Computed values

| Compound | Symmetry | Functional | Result |
|---|---|---|---|
| ScZrTe3 | C2/m | r2SCAN+rVV10 | average Bader volume of Sc 11.8 Å^3; average Bader volume of Zr 15.6 Å^3; average Bader volume of Te 38.7 Å^3 |
| Mg₄Ca₃Ge₄ | Immm | r2SCAN meta-GGA | average Bader volume of Ca 15.1 Å^3; average Bader volume of Mg 7.4 Å^3; average Bader volume of Ge 42.8 Å^3 |
| Y₃SrS₄ | Cmmm | r2SCAN meta-GGA | average Bader volume of Sr 17.3 Å^3; average Bader volume of Y 15.7 Å^3; average Bader volume of S 28.6 Å^3 |
| ScMgZr4 | P21/m | r2SCAN meta-GGA | average Bader volume of Sc 14.3 Å^3; average Bader volume of Mg 9.6 Å^3; average Bader volume of Zr 29.0 Å^3 |
| NpKCs₂Cl₆ | R3̄m | r2SCAN+U | average Bader volume of Cs 44.7 Å^3; average Bader volume of K 19.6 Å^3; average Bader volume of Np 20.6 Å^3; average Bader volume of Cl 38.8 Å^3 |
| Pt₂ScY₂ | P4/mbm | r2SCAN meta-GGA | average Bader volume of Y 15.8 Å^3; average Bader volume of Sc 17.0 Å^3; average Bader volume of Pt 31.9 Å^3 |
| ZnNiHf₂N | P4/nmm | r2SCAN meta-GGA | average Bader volume of Hf 13.2 Å^3; average Bader volume of Ni 16.5 Å^3; average Bader volume of Zn 12.7 Å^3; average Bader volume of N 13.3 Å^3 |
| GaCo₅La₅ | Cmcm | r2SCAN meta-GGA | average Bader volume of La 24.5 Å^3; average Bader volume of Co 19.5 Å^3; average Bader volume of Ga 20.8 Å^3 |
| Bi₄PdRh₃Sr₂ | P4̄m2 | r2SCAN+rVV10 | average Bader volume of Sr 19.9 Å^3; average Bader volume of Rh 23.6 Å^3; average Bader volume of Pd 22.6 Å^3; average Bader volume of Bi 27.0 Å^3 |
| CoNi₂Se₆ | C2/m | r2SCAN+rVV10 | average Bader volume of Ni 10.3 Å^3; average Bader volume of Co 10.2 Å^3; average Bader volume of Se 23.6 Å^3 |
| Ag3Sc(PO4)2 | C2/m | r2SCAN meta-GGA | average Bader volume of Ag 18.3 Å^3; average Bader volume of Sc 8.3 Å^3; average Bader volume of P 2.7 Å^3; average Bader volume of O 13.5 Å^3 |
| Np₂O₂Br₅ | C2/m | r2SCAN+U | average Bader volume of Np 17.8 Å^3; average Bader volume of O 16.4 Å^3; average Bader volume of Br 36.7 Å^3 |
| NaSr3TaS6 | R-3c | r2SCAN meta-GGA | average Bader volume of Na 9.3 Å^3; average Bader volume of Sr 18.8 Å^3; average Bader volume of Ta 11.7 Å^3; average Bader volume of S 30.9 Å^3 |
| ZnGdFrTe₃ | Cmcm | r2SCAN+rVV10 | average Bader volume of Fr 43.7 Å^3; average Bader volume of Gd 18.5 Å^3; average Bader volume of Zn 16.6 Å^3; average Bader volume of Te 47.3 Å^3 |
| Sr₅Ge₂P₆ | Pbam | r2SCAN+rVV10 | average Bader volume of Sr 19.2 Å^3; average Bader volume of Ge 18.2 Å^3; average Bader volume of P 32.8 Å^3 |
| CrMo2S4 | C2/c | r2SCAN meta-GGA | average Bader volume of Cr 10.6 Å^3; average Bader volume of Mo 12.8 Å^3; average Bader volume of S 20.1 Å^3 |